Computed values

When HgInAs2 (space group P-4m2) is calculated with r²SCAN+rVV10, the density is 6.96 g/cm³, the energy above competing phases is 184 meV/atom, the cohesive energy is 2.37 eV/atom and the states at Fermi level is 0.44 per eV per atom.
When LiBiMgMoO6 (space group Pnma) is calculated with DFT (r2SCAN), the density is 5.15 g/cm³, the energy above competing phases is 29 meV/atom and the cohesive energy is 4.99 eV/atom.
We ran r²SCANh on Tl2Mg15Be15S32 (space group P2) (spin-paired calculation) and found that its density is 2.68 g/cm³.
When ThSn2O6 (space group C2/m) is calculated with DFT (r2SCAN), the density is 7.21 g/cm³, the energy above competing phases is 80 meV/atom and the cohesive energy is 5.84 eV/atom.
We ran r²SCAN+rVV10 on Li3Sb(OH)6Cl2 (space group C2) and found that its density is 2.69 g/cm³, its energy above competing phases is 33 meV/atom and its cohesive energy is 3.82 eV/atom.
When YSc7V8O32 (space group I-42m) is calculated with hybrid DFT (HSE06), the density is 3.86 g/cm³.
We ran DFT-PBEsol on Hf4AgB6Bi (space group P3m1) and found that its density is 11.73 g/cm³, its energy above competing phases is 58 meV/atom and its states at Fermi level is 0.19 per eV per atom.
When ordered AuGa0.5Al0.5O2 (space group P-3m1) is calculated with DFT (r2SCAN), the density is 9.95 g/cm³, the energy above competing phases is 16 meV/atom and the cohesive energy is 4.78 eV/atom.
We ran r²SCAN+rVV10 on Cs5BiHfO3 (space group P2_1/m) and found that its density is 5.72 g/cm³, its energy above competing phases is 15 meV/atom and its cohesive energy is 4.02 eV/atom.
We ran DFT (r2SCAN) on LiCa3YMg3SeS7 (space group R3m) and found that its density is 2.98 g/cm³, its energy above competing phases is 34 meV/atom and its cohesive energy is 4.55 eV/atom.
We ran r²SCAN+rVV10 on CsAuSn15Te15 (space group P1) and found that its density is 6.49 g/cm³, its cohesive energy is 3.23 eV/atom and its states at Fermi level is 0.061 per eV per atom.
We ran r²SCAN+U on double perovskite Y2NiMnO6 and found that its density is 5.93 g/cm³ and its energy above competing phases is -33 meV/atom.
We ran DFT (r2SCAN) on ThAsS (space group P4/nmm) and found that its density is 8.31 g/cm³, its energy above competing phases is 29 meV/atom, its cohesive energy is 5.68 eV/atom and its states at Fermi level is 0.34 per eV per atom.
When Pt2Al2Si (space group P-3m1) is calculated with DFT (r2SCAN), the density is 9.98 g/cm³, the energy above competing phases is 111 meV/atom, the cohesive energy is 5.45 eV/atom and the states at Fermi level is 0.20 per eV per atom.
We ran DFT (r2SCAN) on Li3Y7Ge2S8 (space group P1) and found that its density is 3.92 g/cm³ and its cohesive energy is 5.16 eV/atom.
We ran DFT (r2SCAN) on PdHf18Sn5O48 (space group C2) and found that its density is 8.92 g/cm³, its energy above competing phases is 41 meV/atom and its cohesive energy is 6.99 eV/atom.
When cubic As4O6 is calculated with DFT (r2SCAN), the density is 3.72 g/cm³ and the cohesive energy is 4.11 eV/atom. As measured, it has a density of 3.865 g/cm³ (arsenolite, X-ray density) and a cohesive energy of 4.1007 eV per atom (arsenolite, 0 K).
We ran DFT (r2SCAN) on Ti2Mo2Rh2C2N (space group P6_3mc) (spin-paired calculation) and found that its density is 8.47 g/cm³, its cohesive energy is 6.48 eV/atom and its states at Fermi level is 0.485 per eV per atom.
We ran DFT (r2SCAN) on Zn2InAlAs2S2 (space group P21) and found that its density is 4.49 g/cm³, its energy above competing phases is 42 meV/atom and its cohesive energy is 3.28 eV/atom.
When Na2Mo4O13 (space group P-1) is calculated with DFT (r2SCAN), the density is 4.03 g/cm³, the energy above competing phases is 5 meV/atom and the cohesive energy is 5.39 eV/atom.
When Ba2Cu2Te (space group R-3m) is calculated with DFT-PBEsol, the density is 5.81 g/cm³, the energy above competing phases is 122 meV/atom and the states at Fermi level is 0.36 per eV per atom.
When Co5Pd10B (space group I4) is calculated with DFT (r2SCAN), the density is 10.48 g/cm³, the energy above competing phases is 60 meV/atom, the cohesive energy is 4.46 eV/atom and the states at Fermi level is 0.50 per eV per atom.
When TiGe53 (space group F-43m) is calculated with r²SCANh, the density is 5.26 g/cm³.
We ran r²SCANh on K7SmIrTa7O24 (space group P1) and found that its density is 7.48 g/cm³ and its energy above competing phases is 14 meV/atom.
When Rb3Y4Cu6O4I13 (space group Pmma) is calculated with DFT (r2SCAN), the density is 4.86 g/cm³, the energy above competing phases is 12 meV/atom and the cohesive energy is 3.95 eV/atom.
When Al2SbAs (space group P-4m2) is calculated with r²SCAN+rVV10, the density is 4.03 g/cm³, the energy above competing phases is 37 meV/atom and the cohesive energy is 3.72 eV/atom.
We ran DFT (LDA) on h-BN-type ZnO (space group P6_3/mmc) and found that its density is 6.21 g/cm³ and its energy above competing phases is 63 meV/atom. Experiment gives ZnO (zincite, P63mc) a density of 5.68 g/cm³ (specific gravity).
We ran DFT (r2SCAN) on NaV2O5 (space group C2/m) and found that its density is 3.31 g/cm³, its energy above competing phases is 10 meV/atom and its cohesive energy is 5.64 eV/atom. Experimentally, NaV2O5 (α', Pmn21) has a density of 3.42 g/cm³ (directly measured density).
We ran r²SCAN+U on tetragonal FeCr2O4 and found that its density is 5.02 g/cm³ and its energy above competing phases is -49 meV/atom. In experiments on FeCr2O4 (chromite, spinel, Fd-3m), the density is 5.09 g/cm³ (X-ray density).
We ran DFT (r2SCAN) on Ni2RhSi6 (space group Cmmm) and found that its density is 5.32 g/cm³, its energy above competing phases is 211 meV/atom, its cohesive energy is 4.98 eV/atom and its states at Fermi level is 0.18 per eV per atom.
When KMg2RhSb3O11(OH) (space group P-1) is calculated with DFT (r2SCAN), the density is 5.00 g/cm³ and the cohesive energy is 4.47 eV/atom.
When CdPd7BrF15 (space group P1) is calculated with r²SCAN0, the density is 6.38 g/cm³.